Calculated properties

α-quartz silica, Va(O)–Va(O) complex, μ_tot(q = +2) = 0 μB, μ_tot(q = +1) = 1 μB / HSE06 (remark: one charge is never the lowest (negative U); an unsure charge correction; such energies were too low in their lab check) / vertical emission energy if radiative (electron capture at charge +2) 2.46 eV / vertical photoionization energy (electron release from charge +1) 5.89 eV / vertical emission energy if radiative (hole capture at charge +1) 1.93 eV / vertical photoionization energy (hole release from charge +2) 5.37 eV
β-silicon nitride, Va(Si)–H(i) complex, μ_tot(q = -2) = 1 μB, μ_tot(q = -3) = 0 μB / HISS (remark: one charge is never the lowest (negative U); such values missed their lab check) / vertical emission energy if radiative (electron capture at charge -2) 2.77 eV / vertical photoionization energy (electron release from charge -3) 4.72 eV / vertical emission energy if radiative (hole capture at charge -3) 1.90 eV / vertical photoionization energy (hole release from charge -2) 3.86 eV
4H-silicon carbide, Va(Si)–H(i) complex, h configuration on the Si sublattice, M(q = 0) = 1 μ_B, M(q = -1) = 2 μ_B / DD-r2SCAN (remark: may be a broken-symmetry spin state; the spin is unsure; such values missed their lab check) / vertical emission energy if radiative (electron capture at charge 0) 1.55 eV / vertical photoionization energy (electron release from charge -1) 2.10 eV / vertical emission energy if radiative (hole capture at charge -1) 1.40 eV / vertical photoionization energy (hole release from charge 0) 1.96 eV
m-zirconium dioxide, Tc(Zr) defect, μ_tot(q = 0) = 3 μB, μ_tot(q = -1) = 2 μB / r2SCAN (remark: the host also self-traps holes; such energies were too low in their lab check) / vertical emission energy if radiative (hole capture at charge -1) 2.60 eV / vertical photoionization energy (hole release from charge 0) 4.02 eV
ordered Hf0.5Zr0.5O2 (Pc, no. 7), Mg(Hf)–H(i) complex, net magnetization 1 μB (q = 0), 0 μB (q = -1), metastable geometry for q = -1 / HISS (remark: one charge is never the lowest (negative U); such values missed their lab check) / vertical emission energy if radiative (electron capture at charge 0) 3.36 eV / vertical photoionization energy (electron release from charge -1) 6.47 eV
CuAu-I ordered InGaAs2 (P-4m2), Pd on Ga's site, net spin 0 μB at charge +1 and 1 μB at charge 0 / r2SCAN (remark: such energies were too low in their lab check) / vertical emission energy if radiative (electron capture at charge +1) 0.22 eV / vertical photoionization energy (hole release from charge +1) 0.08 eV
hafnon (hafnium silicate), Cu(Hf) defect, μ_tot(q = -2) = 1 μB, μ_tot(q = -3) = 0 μB / DD-r2SCAN (remark: such values missed their lab check) / vertical emission energy if radiative (electron capture at charge -2) 1.21 eV / vertical photoionization energy (electron release from charge -3) 3.34 eV / vertical emission energy if radiative (hole capture at charge -3) 5.24 eV / vertical photoionization energy (hole release from charge -2) 7.38 eV
gallium nitride, Fe(Ga)–N(i) complex, net magnetization 3 μB (q = +1), 4 μB (q = 0), metastable geometry for q = +1 / HSE06 (remark: may be a broken-symmetry spin state; such energies were too low in their lab check) / vertical emission energy if radiative (electron capture at charge +1) 0.98 eV / vertical photoionization energy (electron release from charge 0) 2.30 eV / vertical emission energy if radiative (hole capture at charge 0) 0.92 eV / vertical photoionization energy (hole release from charge +1) 2.24 eV
alpha-aluminum oxide, C(Al)–Va(O) complex, μ_tot(q = +2) = 1 μB, μ_tot(q = +1) = 0 μB / HISS (remark: one charge is never the lowest (negative U); a lower electronic state was found; such values missed their lab check) / vertical emission energy if radiative (electron capture at charge +2) 2.52 eV / vertical photoionization energy (electron release from charge +1) 8.76 eV / vertical emission energy if radiative (hole capture at charge +1) 0.69 eV / vertical photoionization energy (hole release from charge +2) 6.93 eV
hexagonal lanthana (P-3m1, no. 164), Sb(La) defect, net magnetization 1 μB (q = -1), 0 μB (q = -2), metastable geometry for q = -2 / HSE06 (remark: one charge is never the lowest (negative U); such energies were too low in their lab check) / vertical emission energy if radiative (electron capture at charge -1) 0.22 eV / vertical photoionization energy (electron release from charge -2) 2.70 eV
beta-Ga2O3 (C2/m), Li on Ga's site next to a vacancy of O, on the Ga site with 6 O neighbours at a mean 2.00 Å and the O site with 3 Ga neighbours at a mean 1.87 Å, net spin 1 μB at charge -1 and 0 μB at charge -2, in a metastable form at charge -1 / r2SCAN (remark: one charge is never the lowest (negative U); the host also self-traps holes; such energies were too low in their lab check) / vertical emission energy if radiative (hole capture at charge -2) 0.65 eV / vertical photoionization energy (hole release from charge -1) 3.01 eV
monoclinic hafnia, N(O)–Va(O) complex, 4-fold Hf-coordinated O site (mean distance 2.20 Å) and 3-fold Hf-coordinated O site (mean distance 2.08 Å), total magnetic moment 1 μB for q = +2 and 0 μB for q = +1, metastable configuration for q = +2 / DD-r2SCAN (remark: one charge is never the lowest (negative U); such values missed their lab check) / vertical emission energy if radiative (electron capture at charge +2) 3.91 eV / vertical photoionization energy (electron release from charge +1) 6.45 eV
cadmium telluride, Ta(Cd) defect, μ_tot(q = +2) = 1 μB, μ_tot(q = +1) = 2 μB / HISS (remark: such values missed their lab check) / vertical emission energy if radiative (electron capture at charge +2) 1.08 eV / vertical photoionization energy (electron release from charge +1) 1.66 eV / vertical emission energy if radiative (hole capture at charge +1) 0.19 eV / vertical photoionization energy (hole release from charge +2) 0.77 eV
magnesium oxide, N(O) defect, μ_tot(q = +2) = 1 μB, μ_tot(q = +1) = 2 μB / HISS (remark: one charge is never the lowest (negative U); a lower electronic state was found; such values missed their lab check) / vertical emission energy if radiative (electron capture at charge +2) 1.00 eV / vertical photoionization energy (hole release from charge +2) 6.81 eV
C (Fd-3m), Y on C's site, net spin 0 μB at charge +1 and 1 μB at charge 0 / DD-r2SCAN (remark: the spin is unsure; may be a broken-symmetry spin state; such values missed their lab check) / vertical emission energy if radiative (electron capture at charge +1) 4.08 eV / vertical photoionization energy (electron release from charge 0) 4.29 eV / vertical emission energy if radiative (hole capture at charge 0) 1.29 eV / vertical photoionization energy (hole release from charge +1) 1.50 eV
aluminum nitride, Pd(Al) defect, μ_tot(q = -2) = 1 μB, μ_tot(q = -3) = 0 μB / r2SCAN (remark: such energies were too low in their lab check) / vertical emission energy if radiative (electron capture at charge -2) 0.24 eV / vertical photoionization energy (electron release from charge -3) 1.86 eV / vertical emission energy if radiative (hole capture at charge -3) 3.05 eV / vertical photoionization energy (hole release from charge -2) 4.67 eV
C-type yttria, Bi(Y) defect, 6-fold O-coordinated Y site, mean distance 2.28 Å, total magnetic moment 0 μB for q = -2 and 1 μB for q = -3, metastable configuration for q = -3 / DD-r2SCAN (remark: one charge is never the lowest (negative U); the host also self-traps holes; such values missed their lab check) / vertical emission energy if radiative (hole capture at charge -3) 4.75 eV
gallium phosphide, Ag(Ga) defect, μ_tot(q = +1) = 3 μB, μ_tot(q = 0) = 2 μB / r2SCAN (remark: the spin is unsure; a lower electronic state was found; one charge would lose its carrier to a band; such energies were too low in their lab check) / vertical emission energy if radiative (electron capture at charge +1) 1.81 eV
BN (F-43m), Mn on B's site, net spin 4 μB at charge 0 and 5 μB at charge -1 / HISS (remark: such values missed their lab check) / vertical emission energy if radiative (electron capture at charge 0) 2.89 eV / vertical photoionization energy (electron release from charge -1) 4.14 eV / vertical emission energy if radiative (hole capture at charge -1) 2.51 eV / vertical photoionization energy (hole release from charge 0) 3.76 eV